Computed values

crystal	system	method	remark	log10 of the zero-point-corrected forward rate per second (at 125 °C)	log10 of the zero-point-corrected forward rate per second (at 400 °C)	log10 of the zero-point-corrected reverse rate per second (at 125 °C)	log10 of the zero-point-corrected reverse rate per second (at 400 °C)
Hf3≡O• dangling bond near the a-HfO2/1L MoS2 interface	1.4 Å into the amorphous HfO2 from interface 2, total charge 0, reaction: O-H + H′2 → O-H′ + HH′	HSE06+D3(BJ) + transition-state theory with a kT/h prefactor	one path at one site in one model; more than one step, with one saddle converged; not checked against measurements	0.8	6.0	0.8	6.0
O vacancy close to the SiO2/GaN interface for the two polar orientations of GaN	6.1 Å into the amorphous SiO2 from interface 1, the Ga face, (0001), of GaN against SiO2, total charge 0, reaction: Si-Si + HF → Si-F + H-Si	r2SCAN+rVV10 + transition-state theory with a kT/h prefactor	one path at one site in one model; may include a change elsewhere in the stack; not checked against measurements	0.9	6.0	-35.8	-15.7